Cu₄Si₂Te₃Se₃ (P1)
functional: DFT-PBEsol
atomic volume: 23 A^3/atom

Sr₂SbBr (I4₁/amd)
functional: DFT-HSE06
atomic volume: 37 A^3/atom